DFT results

Calculations on LaPd2SbAs [P4/nmm] with DFT-PBEsol yield a density of states N(E) averaged over approximately EF ± 0.2 eV of 0.330 states/eV per atom.

Calculations on Ti2PdAgGa4 [Amm2] with revTPSS yield a density of states N(E) averaged over approximately EF ± 0.2 eV of 0.706 states/eV per atom.

With SOGGA, we obtain for Mn₂FeCoC₄ [I4̄, No. 82] (-1.2% strain applied along the [001] axis) a density of states N(E) averaged over approximately EF ± 0.2 eV of 0.435 states/eV per atom, a DOS spin polarization near EF of -89.04 % and a largest local magnetic moment (spin contribution) of 0.712 μ_B.

Calculations on GaAl₂C [P6₃/mmc, No. 194] with rMS-RPBEl yield a density of states N(E) averaged over approximately EF ± 0.2 eV of 0.215 states/eV per atom.

With DFT-PBEsol, we obtain for AuTlTe₂ [I4̄2d, No. 122] a density of states N(E) averaged over approximately EF ± 0.2 eV of 0.172 states/eV per atom.

Calculations on PdAu₂Sn₄ [R3̄m, No. 166] with DFT-PBEsol yield a density of states N(E) averaged over approximately EF ± 0.2 eV of 0.420 states/eV per atom.

With optB86b-vdW, we obtain for CrCo [Pnma] (at 5 GPa) a density of states N(E) averaged over approximately EF ± 0.2 eV of 1.166 states/eV per atom.

Calculations on FeMn₃Ni₃ [R3m, No. 160] (+1.6% strain applied along the [0001] axis) with v2-sregTM yield a density of states N(E) averaged over approximately EF ± 0.2 eV of 1.540 states/eV per atom.

With DFT-r2SCAN, we obtain for RhAu₈ [I4/mmm, No. 139] ([001] axis strained by +3%, remaining dimensions unchanged) a density of states N(E) averaged over approximately EF ± 0.2 eV of 0.452 states/eV per atom, a strain energy per atom of 7.668 meV/atom and an axial stress under uniaxial loading (tensile positive) of 4.879 GPa.

Calculations on MgTiPt6 [P4/mmm] with rMS-RPBEl yield a density of states N(E) averaged over approximately EF ± 0.2 eV of 0.638 states/eV per atom.

With DFT (LDA), we obtain for Rh₂Mg₃ [P3̄m1, No. 164] (at the lattice parameters of Rh₂In₃) a density of states N(E) averaged over approximately EF ± 0.2 eV of 0.445 states/eV per atom.

With DFT-r2SCAN, we obtain for MoCr₄Zn [F4̄3m, No. 216] a density of states N(E) averaged over approximately EF ± 0.2 eV of 0.394 states/eV per atom, a Hill-averaged shear modulus GH of 106.0 GPa, an E_Hill of 276.4 GPa, a C11 of 355.0 GPa, a C12 of 175.2 GPa and a C44 of 118.3 GPa.

Calculations on L12 Fe₃Ga [Pm3̄m, No. 221] (+0.75% strain applied along the [111] axis) with DFT-PBEsol yield a density of states N(E) averaged over approximately EF ± 0.2 eV of 0.557 states/eV per atom, a ⟨vF⟩ of 2.661 10⁵ m/s, a DOS spin polarization near EF of -7.30 %, a largest local magnetic moment (spin contribution) of 2.314 μ_B, a strain energy per atom of 0.536 meV/atom and an axial stress under uniaxial loading (tensile positive) of 2.384 GPa. In the lab, unstrained Fe3Ga (Fm-3m) shows an ordered moment of 2.18 μB (for Fe, 298 K, site D).

Calculations on SnSiAs2 [I-42d] with DFT-PBEsol yield a density of states N(E) averaged over approximately EF ± 0.2 eV of 0.137 states/eV per atom.

With DFT-r2SCAN, we obtain for La₂FeScSe₆ [Fm3̄m, No. 225] a density of states N(E) averaged over approximately EF ± 0.2 eV of 0.547 states/eV per atom and a DOS spin polarization near EF of -89.86 %.

Calculations on orthorhombic tungsten phosphide ([001]–[100] shear strain: +1.8%) with DFT-PBEsol yield a density of states N(E) averaged over approximately EF ± 0.2 eV of 0.405 states/eV per atom, a strain energy per atom of 2.783 meV/atom and a shear stress τ of 3.410 GPa.

Calculations on Cr3FeAl4 [P4/mmm] with LDA (VWN) (remark: not the ground state) yield a density of states N(E) averaged over approximately EF ± 0.2 eV of 0.917 states/eV per atom, a DOS spin polarization near EF of -14.31 % and a largest local magnetic moment (spin contribution) of 2.379 μ_B.

Calculations on PbHgSe₂ [C2/m, No. 12] with DFT (LDA) yield a density of states N(E) averaged over approximately EF ± 0.2 eV of 0.136 states/eV per atom.

With DFT-HSE06, we obtain for Ni₂Mn [P3̄m1, No. 164] (remark: not the ground state) a density of states N(E) averaged over approximately EF ± 0.2 eV of 0.383 states/eV per atom, a DOS spin polarization near EF of -41.57 % and a largest local magnetic moment (spin contribution) of 3.822 μ_B.

Calculations on ZrMoWN₃ [Imm2, No. 44] with DFT-r2SCAN yield a density of states N(E) averaged over approximately EF ± 0.2 eV of 0.461 states/eV per atom.

Calculations on RhCu₇ [P6̄m2, No. 187] (at a pressure of 2.5 GPa) with DFT (LDA) yield a density of states N(E) averaged over approximately EF ± 0.2 eV of 0.399 states/eV per atom.

With rev-vdW-DF2, we obtain for Ge₂S₂SeTe [Pm, No. 6] (under biaxial strain of +1.5% in the (100) plane, other dimensions fixed) a density of states N(E) averaged over approximately EF ± 0.2 eV of 0.316 states/eV per atom and a direction-averaged in-plane stress σip (positive for tension) of 1.973 GPa.

Calculations on PbZnSe₂ [R3̄m, No. 166] (at a pressure of 1.5 GPa) with DFT-r2SCAN yield a density of states N(E) averaged over approximately EF ± 0.2 eV of 0.027 states/eV per atom.

Calculations on triiron aluminide (Fe₃Al) [Fm3̄m, No. 225] (-3.6% strain applied along the [111] axis) with DFT (LDA) yield a density of states N(E) averaged over approximately EF ± 0.2 eV of 1.206 states/eV per atom, a ⟨vF⟩ of 1.516 10⁵ m/s, a DOS spin polarization near EF of 53.20 % and a largest local magnetic moment (spin contribution) of 2.097 μ_B. In the lab, unstrained Fe3Al (Fm-3m) shows an ordered moment of 1.46 μB (for Fe, Fe II site, average).